According to DFT-HSE06, the Al_Ga–Ti_Ga center in monoclinic Ga2O3 (charge 0, spin 1/2, on the Ga site with 6 O at a mean 2.00 Å and the Ga site with 6 O at a mean 2.00 Å, about C1 symmetry, nucleus: Ga with 4 O at 1.83 to 1.86 Å, 3.46 Å from the atom with the most spin) has a ⁶⁹Ga quadrupolar coupling constant CQ of 15.0 MHz, an asymmetry parameter of the electric-field-gradient (EFG) tensor of 0.81 and a spin-up minus spin-down electron count in the atom's Voronoi cell of 0.000 electrons.
At the DFT-HSE06 level, the In_Ga–Mn_Ga center in α-GaN (charge +1, spin 3/2, about C1 symmetry, nucleus: Ga with 4 N at 1.93 to 2.01 Å, 3.18 Å from the atom with the most spin) shows a ⁶⁹Ga quadrupolar coupling constant CQ of 17.7 MHz, an asymmetry parameter of the electric-field-gradient (EFG) tensor of 0.34, a spin-up minus spin-down electron count in the atom's Voronoi cell of 0.007 electrons, a s-orbital spin population in the atom's PAW sphere of 0.003 electrons and a p-projected spin magnetization within the atom's PAW sphere of 0.005 electrons.